Simulation summary

Task: estimate the r²SCAN result for RuNbO4 (No. 12) (remark: the magnetic order is undecided).
Answer: net moment 0.17 μB/atom

Q: What does r²SCAN give for Pb2Tm6MnS14 (No. 143)?
A: The density is 6.43 g/cm³ and the energy above competing phases is 159 meV/atom.

Task: estimate the HSE06, on the structure from r2SCANh result for BaW3O10 (No. 14).
Answer: electronic permittivity in HSE06 3.81

Task: estimate the r²SCAN result for BaAl3Si (No. 107).
Answer: shear modulus 39 GPa and Young's modulus 96 GPa

Task: estimate the r²SCAN result for Mn3GaVSe8 (No. 160).
Answer: energy of formation -0.75 eV/atom

Task: estimate the r2SCAN+rVV10 result for Nb2S9 (No. 2).
Answer: net moment 0.00 μB/atom

Q: What does r2SCAN+rVV10 give for ZrW4O12 (P21/c)?
A: The density is 8.44 g/cm³, the energy above competing phases is 130 meV/atom and the cohesive energy is 6.75 eV/atom.

Task: estimate the an optimally tuned hybrid (PBE-based) result for AgAlTe2 (I-42d).
Answer: tuned share of exact exchange at short range 34.7 % and spread of the Wannier function that it's tuned on 3.10 Å²

Q: What does r²SCAN give for Al2GeTe (No. 122)?
A: The lattice thermal conductivity in its best direction at 300 K by the Boltzmann equation in r2SCAN is 22.91 W/(m K).

Q: What does Meep, on PBEsol give for Y4BS3 (No. 65) (gap: HSE06, wavelength: 365, period: 100, width: 30, height: 150)?
A: The wire-grid extinction ratio at 365 nm is 11.6 dB and the wire-grid transmittance at 365 nm is 71 %.

Task: estimate the r²SCAN result for Sr3Ni4As4 (No. 12).
Answer: volume 19.4 Å³/atom

Task: estimate the Meep, on r2SCAN with the gap of G0W0@r2SCAN result for Mg3MoN4 (No. 31) (gap: G0W0, wavelength: 193, period: 100, width: 30, height: 150).
Answer: wire-grid extinction ratio at 193 nm 32.9 dB and wire-grid transmittance at 193 nm 24 %

Task: estimate the r²SCAN result for Ca2AlCrO5 (Ima2).
Answer: free path beyond which half of the heat is carried at 300 K by the Boltzmann equation in r2SCAN 24.7 nm and share of the heat-carrying phonons' scattering that is by four-phonon collisions at 300 K by the Boltzmann equation in r2SCAN 12.5 %

Q: What does r2SCANh give for SbB3O6 (C2)?
A: The static permittivity is 9.5.

Q: What does Meep, on r2SCAN+rVV10 give for Zr2P3S (No. 99)?
A: The wire-grid extinction ratio at 365 nm is 33.8 dB and the wire-grid transmittance at 365 nm is 64 %.

Task: estimate the r²SCAN result for PdIn2(331) (No. 225).
Answer: work function 4.26 eV

Task: estimate the r2SCAN+rVV10 result for CuHg2AlSe4 (No. 121).
Answer: bulk modulus 62 GPa

Task: estimate the phonons alone in r2SCAN, at 300 K result for YMg9Ag3 (No. 12).
Answer: mean free path of electrons at 300 K 9.2 nm

Q: What does Boltzmann equation in r2SCAN give for BaSrGdBiO6 (No. 2)?
A: The share of the lattice thermal conductivity that is tunnelling between modes at 300 K by the Boltzmann equation in r2SCAN is 21.58 % and the mean width of the phonons, as a share of their frequency, at 300 K by the Boltzmann equation in r2SCAN is 4.02 %.

Q: What does isotropic Eliashberg theory in PBEsol give for CaSn3 (Pm-3m)?
A: The superconducting temperature by isotropic Eliashberg theory is 0.2 K.

Task: estimate the r2SCAN+rVV10 result for SrBi2O4 (C2/m).
Answer: shear modulus 21 GPa and Young's modulus 51 GPa

Q: What does r²SCAN give for Mn3B (No. 63)?
A: The net moment is 0.00 μB/atom.

Task: estimate the r2SCAN+rVV10 result for CaGaP (No. 62).
Answer: density 3.63 g/cm³, energy above competing phases 12 meV/atom, cohesive energy 3.88 eV/atom and states at Fermi level 0.05 per eV per atom

Q: What does HSE06, with r2SCAN's spin-orbit correction give for ordered Cs0.75K0.25S (No. 71)?
A: The theoretical band gap in the photodiode is 2.42 eV.

Task: estimate the r²SCAN result for Ca2NiSi (No. 62).
Answer: transmittance of daylight through a film 10 nm thick 44 %, plasmonic quality −ε1/ε2 at 633 nm 0.00, reflectance at 633 nm 37 %, contrast of the reflectance between polarisations at 633 nm 5 points, mean ε2 of the transitions between bands from 800 to 2500 nm 21.9 and mean absorption of a small sphere in water from 700 to 1350 nm 7.0 μm² per μm³

Q: What does PBEsol give for La10Sn4O3 (No. 139)?
A: The energy of formation is -1.49 eV/atom.

Q: What does G0W0@r2SCAN give for Na2Tl3Cd2Te5 (No. 12) (start: r²SCAN)?
A: The quasiparticle weight Z at the Fermi level by G0W0 from r2SCAN is 0.665, the narrowing of the bands at the Fermi level by G0W0 from r2SCAN is -7 % and the occupied bandwidth by G0W0 from r2SCAN is 6.49 eV.

Q: What does r²SCAN give for rock salt ScSb (No. 225)?
A: The bulk modulus is 71 GPa.
As measured, it has a bulk modulus of 58 GPa.

Task: estimate the r²SCAN result for Zr4Zn2O(001) (No. 123).
Answer: surface energy 1.68 J/m2

Task: estimate the r²SCAN result for columbite CdNb2O6.
Answer: energy of formation -2.61 eV/atom

Task: estimate the r2SCAN+U result for La3FeO6 (No. 36).
Answer: bulk modulus 123 GPa

Task: estimate the r²SCAN result for TaVW (No. 129).
Answer: theoretical band gap 0.00 eV